Computed values

Formula, Symmetry, System, Functional, Remark, Result
"bare Si(100), with buckled dimers (p(2×2))", -, "one impact of a neutral 25 eV H atom, incident along the normal, on a line that passes 1.79 Å from Si at the top and 0.84 Å from Si 1.4 Å below the top, slab at 0 K", r2SCAN molecular dynamics, "not checked against measurements; the pseudopotentials make the closest collision's repulsion too low; one trajectory, not a mean", "E_kin(reflected H) 14.71 eV; fraction of incident energy retained by the reflected H 58.8 %; θ_f (scattered H, from normal) 56 deg; angle between the incident and final velocities of the scattered H 124 deg"
gaseous Fe2(StBu)2(NO)4, -, "from the crystal with space group C2/m, Z = 1 per primitive cell", rev-vdW-DF2, -, dipole moment μ 0.00 D; mean Fe-N bond length 1.643 angstrom; mean Fe-S bond length 2.203 angstrom; ⟨d(Fe–Fe)⟩ for bridged pairs 2.637 angstrom
SiO2/4H-SiC(11-20), -, O atom (bonded to 3 Si at 1.84 to 1.86 Å; 0.3 Å from the defect's centre; 2.5 Å into the 4H-SiC from the interface) at a C vacancy (charge +2; 2.2 Å into the 4H-SiC from the interface) in a stack, DFT-HSE06, one small model of the interface; atoms move off their sites, ground-state intrinsic atomic orbital (IAO) charge on the oxygen atom -0.78 e
zinc-blende BP, "F-43m, No. 216", "bismuth-on-boron substitution, chemical potentials referenced to the elemental phases", rev-vdW-DF2 with HSE06 band edges, not converged with the cell's size; not checked against measurements, energy of defect formation with the Fermi level at the gap centre 7.58 eV; favoured charge state with the Fermi energy at the middle of the band gap 1 e
α-AlF3(01-12) carrying one AlF3 adspecies, -, "reaction Al* + 3 F* + CH3CN(g) → AlF3(CH3CN)(g) at the added Al atom (originally bonded to 5 F), 1.92 nm² surface cell", RPBE//r2SCAN+rVV10, not checked against measurements, overall ΔE per removed atom 0.67 eV
Co(tmeda)Cl2 + AlCl3 → Co(tmeda)Cl + AlCl4 with each species adsorbed on Al/Co-terminated CoAl(110), -, tmeda: tetramethylethylenediamine, rev-vdW-DF2, "this method missed its lab check; the program warned about an electronic state; a lower minimum lies just before the saddle; only an estimate, as no saddle converged; further bonds break past the saddle", reaction barrier referenced to the separately adsorbed reactants 0.37 eV
the gas-phase dissociative ionization e⁻ + YCl3(NMe3) → YCl2(NMe3)⁺ + Cl + 2 e⁻, -, -, B2GP-PLYP-D3(BJ)//ωB97X-D3(BJ), not checked against measurements, thermodynamic energy threshold E_thr at 0 K 11.11 eV
gaseous HfPh(OMe)3, -, name: trimethoxo(phenyl)hafnium, G0W0@ωB97X-D3(BJ)//ωB97X-D3(BJ), not checked against measurements, "ionization energy of occupied level 13, counted from the highest, degenerate levels grouped 15.4 eV; ionization energy of occupied level 14, counted from the highest, degenerate levels grouped 15.5 eV; ionization energy of occupied level 15, counted from the highest, degenerate levels grouped 16.6 eV; ionization energy of occupied level 16, counted from the highest, degenerate levels grouped 18.9 eV; ionization energy of occupied level 17, counted from the highest, degenerate levels grouped 21.9 eV; ionization energy of occupied level 18, counted from the highest, degenerate levels grouped 22.8 eV"
reaction Rh(acac)(cod)* → Rh(acac)* + cod* on Rh(211) precovered with 11.2 B per nm², -, "1.78 nm² cell, acac: acetylacetonate, cod: 1,5-cyclooctadiene", harmonic transition-state theory on optB88-vdW//rev-vdW-DF2, "the same calculation in rev-vdW-DF2 missed its lab check on clean surfaces' barriers; the surface itself rearranges; the barrier may be far too high, as the path may not begin at the reactant's lowest pose; DFT didn't follow the whole path; may be too fast, as any rise to the separated fragments isn't counted", log10(k_f/s⁻¹) at 200 °C 4.9; log10(k_f/s⁻¹) at 300 °C 6.4; log10(k_f/s⁻¹) at 400 °C 7.5
amorphous indium gallium zinc oxide with an atomic ratio of In:Ga:Zn = 1:4:1, -, "O atom (neighbours Ga at 1.90 Å (which has 4 O), Ga at 1.92 Å (4 O), In at 2.08 Å (4 O); 2.44 Å from the defect) at an O vacancy (charge 0; the missing O was bonded to 3 Ga; nearest metals Ga at 1.4 Å, Ga at 1.7 Å, Ga at 2.0 Å, Ga at 3.3 Å and Ga at 3.7 Å)", LAK on r2SCAN geometries, such values missed their lab check; a learned potential made the glass; includes a lasting rearrangement of the glass, ¹⁷O quadrupolar coupling constant C_Q 6.02 MHz; EFG asymmetry parameter η 0.39
Al2O3 film on the As-terminated In0.5Ga0.5As(001) substrate, -, "As atom (bonded to 1 O at 2.00 Å, 1 Ga at 2.51 Å and 1 In at 2.70 Å; bonded to the added O; 1.1 Å into the In0.5Ga0.5As from the interface) at an As dangling bond (backed by one Al, one Ga and one In) with added OH (charge 0; 0.6 Å into the In0.5Ga0.5As from the interface) in a stack", r2SCAN ΔSCF on HSE06 geometries, atoms' shifts narrowly missed their lab check; one small model of the interface; the alloy is an ordered stand-in, ΔE_B(As 3d) relative to the same atom in the defect-free system 0.22 eV
Mo(111) slab with a single Sb-for-Mo substitution at 5.2 Å depth, -, -, r2SCAN+rVV10 on rescaled rev-vdW-DF2 geometries, the same calculation in rev-vdW-DF2 missed its lab check on pure metals, "energy change on replacing one molybdenum atom with antimony drawn from gaseous SbH3 less 3/2 H2, the removed atom going to solid molybdenum -0.32 eV"
interfacial Pd in the Rh(111)/Si3N4(0001) coincidence interface (beta polymorph of Si3N4), -, "solute on the most open Rh site, one per 1.56 nm², 25:3 cell match, 30° rotation, Si3N4 strain 2% and 2%", DFT-r2SCAN, "not checked against measurements; an idealized interface, with no sites tried inside the Si3N4", "ΔE_seg (bulk Rh substitutional reference, negative = exothermic segregation) -0.51 eV"
amorphous Ga-Zn-O with Ga:Zn = 1:2, -, "H atom (neighbours Ga at 1.66 Å (which has 4 O), Zn at 1.68 Å (3 O); nearest O at 2.56 and 2.59 Å) at interstitial H (charge -1; as H on metal; nearest metals Ga at 1.7 Å, Zn at 1.7 Å, Ga at 2.6 Å, Zn at 2.9 Å and Zn at 3.3 Å)", DFT-r2SCAN, "such values missed their lab check, which had only other elements; a learned potential made the glass; usually not the lowest form at this charge", electric quadrupole coupling constant C_Q of the ²H nucleus 0.075 MHz; EFG asymmetry parameter η 0.38
amorphous indium gallium zinc oxide with an atomic ratio of In:Ga:Zn = 1:1:2, -, "O atom (bonded to 1 In, 1 Ga and 1 Zn; 2.98 Å from the defect) at interstitial H (charge -1; as a hydroxyl; nearest metals Ga at 2.3 Å, Ga at 2.4 Å, In at 2.8 Å, In at 2.8 Å and Zn at 2.9 Å)", DFT-r2SCAN, "such values missed their lab check; a learned potential made the glass; it may ionize in a larger cell; metals trap two of the electrons, and in HSE06 such forms are almost never as stable as charge +1; includes a lasting rearrangement of the glass; the sign means little, as η is near 1", ¹⁷O quadrupolar coupling constant C_Q 4.53 MHz; EFG asymmetry parameter η 0.96
P absorbed interstitially just under the Si-terminated IrSi(011) surface, -, "lattice parameters ordered b < a < c, 1.3 atoms nm⁻² P, minimum-energy site at most 2.15 Å deep", rev-vdW-DF2, "a host atom moved far off its site; metastable, as a structure with a displaced host atom lies over 1 eV lower", P z-coordinate relative to the top atoms of the clean slab (positive towards vacuum) -1.50 angstrom; P–Ir NN distance 2.18 angstrom; P–Si NN distance 2.37 angstrom; Bader charge of the phosphorus atom -0.13 e
amorphous Ga-Zn-O with Ga:Zn = 5:1, -, "Zn atom (bonded to 3 O; to 4 O without the defect; 1.59 Å from the defect) at an O vacancy (charge 0; the missing O was bonded to 2 Ga and 1 Zn; nearest metals Zn at 1.6 Å, Ga at 1.7 Å, Ga at 1.7 Å, Ga at 3.2 Å and Ga at 3.7 Å)", DFT-r2SCAN, not checked against measurements; a learned potential made the glass; with the core hole its sign may differ, "initial-state zinc 1s core-electron binding energy minus its mean value in the film without defects 1.01 eV; ΔE_B(Zn 1s, initial state) with respect to the same site in the defect-free cell 1.00 eV"
amorphous indium gallium zinc oxide with an atomic ratio of In:Ga:Zn = 4:1:1, -, "O atom (of a hydroxyl; neighbours In at 2.11 Å (which has 6 O), In at 2.29 Å (6 O), In at 2.38 Å (6 O); H at 0.980 Å; 0.98 Å from the defect) at interstitial H (charge +1; as a hydroxyl; nearest metals In at 2.4 Å, In at 2.6 Å, In at 2.7 Å, Ga at 2.8 Å and Ga at 2.8 Å), 1 eV broadening applied, energy calibrant: measured ZnO peak", r2SCAN with a full core hole, not checked against measurements; a learned potential made the glass; includes a lasting rearrangement of the glass, X-ray absorption cross-section σ at O K-edge peak 1 of 2 0.83 Mb; O K-edge XAS peak cross-section (peak 2 of 2) 1.34 Mb
aqueous Ta-O scission with OH⁻ as the etching species (TaO(OH)2-OTaO(OH)2 cluster for Ta2O5), -, "4 extra explicit H2O, [etchant] = 1 M, hydrolysis pathway", ωB97M-V/C-PCM//B3LYP-D4, "this method missed its lab check; the metal has fewer neighbors than in many solids, so may react far more easily than its film; the metal may hold too few waters; ωB97M-V's barriers on metals are below measured ones; forms with a further bridge, which can be much lower, were left out", maximum Gibbs energy rise from the reactants or any minimum to a later transition state at 25 °C 69.7 kJ mol⁻¹; log10(k_Eyring/s⁻¹) per bond at 25 °C with 1 mol/L etchant 0.6
transition state of the gas-phase protolysis Ir(cod)Cp + HCOOH → Ir(HCOO)(cod) + CpH, -, "singlet path; cod: 1,5-cyclooctadiene", ωB97X-D3(BJ), -, breaking Ir–C bond length 2.26 angstrom; Mayer bond index of the breaking Ir···C bond 0.86; breaking H–O bond length 1.25 angstrom; Mayer bond index of the breaking H···O bond 0.43; incipient Ir–O bond distance 2.12 angstrom; Mayer bond order of the forming Ir-O bond 0.38
"adsorbate-free W2N(001) (tetragonal, β-Mo2N prototype)", -, "ordered monolayer of the amine C8H19N (R-NH2 → RNH2*, R = octyl)", rev-vdW-DF2, this kind of calculation missed its lab check, "optimal packing density in terms of energy per molecule, comparing 3.64 and 5.46 3.64 molecules/nm²"
hydrogenated amorphous silicon carbide (SiC:H) with 42% H (modelled as Si40C44H60), -, "reaction Si-H + HBr → Si-Br + H2 of one molecule with one Si-H bond, at one 1.49 Å bond picked for a low transition state, with the attacked Si bonded to 1 H and 3 C, and the leaving H to 1 Si", PBE0-D3(BJ) on r2SCAN+rVV10 geometries, not checked against measurements; the glass is a bond-switching model, pre-reactive complex energy relative to the separated reactants (free molecule and empty glass) -0.12 eV
gaseous BaS, -, name: barium monosulfide, binary-encounter-Bethe (BEB) theory on Hartree-Fock orbitals with an ωB97M-V threshold, "this method missed its lab check; too low, as an outer core shell is left out", peak value of the total electron ionisation cross-section Q_ion 14.8 Å²
NH2_ad on the iridium (111) facet already bearing Cp ligands at a surface density of 1.2 nm⁻², -, surface cell area 1.61 nm², RPBE//rev-vdW-DF2, the same calculation in rev-vdW-DF2 missed its lab check on clean surfaces; the clean surface's cell may differ in width, coverage-induced change in adsorption energy from the clean surface (positive if weaker) 0.20 eV
hydroxylated (001) surface of anatase TiO2 with 4.7 terminal OH groups per nm², -, "C atom (in C7H20NSi, which has no bond to the surface; bonded to 2 H, N and C; one of 2 alike) of reacted SiMe3(NEt2) (turned into C7H20NSi (with H from the slab, with no bond to the surface)), adsorbate coverage of 0.78 per nm²", PBEsol ΔSCF on r2SCAN+rVV10 geometries, "its lab check passed, but had no case like this; the real surface's full reconstruction is left out; other products may be lower", "C 1s binding energy (referenced to the vacuum level of the adsorbate-free surface, calibrated to one measured line) 292.15 eV"
zinc-blende GaP, -, "cadmium-on-gallium substitution next to hydrogen at an interstitial site, most favourable atomic arrangement for each defect charge", DFT-r2SCAN, the pair may not be bound; not checked against measurements, "ΔV_rel (q = -2, E_F = E_V) 12.3 Å3; relaxation volume (charge state -2, electron reservoir at the CBM) 18.4 Å3; lowest (most negative or least positive) strain derivative of the formation energy among defect orientations, (001) biaxial tension, charge state -2, Fermi level at the valence band maximum -79 meV/%; maximum dE_f/dε over defect orientations for biaxial tensile strain in the (001) plane, q = -2, E_F at the VBM -77 meV/%; minimum ∂E_form/∂ε over orientations, uniaxial tension along [110] with lateral relaxation, charge state -2, Fermi level at E_v -47 meV/%; maximum strain derivative of the defect formation energy over orientations, uniaxial tension along [110], charge state -2, Fermi level at the VBM -30 meV/%"
m-HfO2, -, "niobium-on-hafnium substitution next to hydrogen at an interstitial site, charge 0, atom: Nb with 1 H at 1.70 Å and 7 O at 1.96 to 2.29 Å, part of the defect", r2SCAN ΔSCF, "such values missed their lab check, which had only other elements", Nb 3d core-level shift with respect to Nb_Hf in the +1 charge state -1.28 eV; initial-state Nb 3d binding-energy shift with respect to the Nb_Hf defect with charge +1 -1.22 eV; final-state contribution to the Nb 3d core-level shift relative to Nb on the Hf site in charge state +1 -0.06 eV
beta-Ga2O3, "C2/m, No. 12", "aluminum-on-gallium substitution next to a magnesium-on-gallium substitution, charge 0, spin 1/2, on the Ga site with 6 O at a mean 2.00 Å and the Ga site with 6 O at a mean 2.00 Å, about C1 symmetry, nucleus: O with 3 Ga at 1.84 to 1.96 Å, 3.05 Å from the atom with the most spin", PBEsol on HSE06 geometries, -, "isotropic part of the ¹⁷O hyperfine tensor -3.69 MHz; axial component of the ¹⁷O hyperfine tensor, (A∥ − A_iso)/2 -7.07 MHz; ¹⁷O quadrupole coupling constant 4.24 MHz; Voronoi spin population of the atom 0.044 electrons"
amorphous In-Zn oxide (In:Zn = 1:1), -, "In atom (with a share of the trapped electrons; neighbours O at 2.19, 2.23, 2.25, 2.36 and 2.62 Å; nearest metal Zn at 2.95 Å; 1.92 Å from the defect) at an O vacancy (charge 0; the missing O was bonded to 1 In and 3 Zn; nearest metals In at 1.9 Å, Zn at 2.0 Å, Zn at 2.3 Å, Zn at 2.4 Å and In at 2.9 Å)", DFT-r2SCAN, a learned potential made the glass; it may ionize in a larger cell, s-electron gain inside the atomic sphere vs. the same atom with no defect 0.13
amorphous indium gallium zinc oxide with an atomic ratio of In:Ga:Zn = 2:3:1, -, "Ga atom (bonded to 4 O; to 5 O without the defect; 2.20 Å from the defect) at an O vacancy (charge +2; the missing O was bonded to 2 In and 2 Ga; nearest metals Ga at 2.2 Å, In at 2.4 Å, In at 2.5 Å, Ga at 3.0 Å and Ga at 3.3 Å)", LAK on r2SCAN geometries, such values missed their lab check; a learned potential made the glass, ⁷¹Ga NMR quadrupolar coupling parameter C_Q -14.2 MHz
V_O near the amorphous-Al2O3/SnO(001) interface, -, "7.6 Å into the SnO from interface 1, total charge 0, reaction: the O vacancy + H2 → 2 H on its cations", r2SCAN+rVV10 + transition-state theory with a kT/h prefactor, one path at one site in one model; not checked against measurements, base-10 logarithm of the zero-point-corrected forward rate in s⁻¹ at 125 °C 10.1; base-10 logarithm of the zero-point-corrected forward rate in s⁻¹ at 400 °C 11.5; zero-point-corrected log10 of the reverse reaction rate in s⁻¹ at 125 °C -0.6; zero-point-corrected log10 of the reverse reaction rate in s⁻¹ at 400 °C 5.1
amorphous-phase InGaZnO4, -, "one Kr atom, at one cell's bottleneck, in a ring of 3 Ga, 2 In, 1 Zn and 6 O atoms, centred 0.95 Å from the nearest atom of the undisturbed glass, closest contact Kr to Zn 2.45 Å", r2SCAN+rVV10, "a learned potential made the glass; bonds of the glass change; one of the path's saddles is unconfirmed, so the barrier may be too low; a lower path may be missing", "diffusion jump length λ 4.2 angstrom; largest net atomic displacement in the glass network on barrier crossing 1.5 angstrom; single-hop migration barrier from the shallower site (coarser settings) 0.31 eV; migration energy E_m for that individual jump from its deeper side, computed with coarser settings 2.42 eV"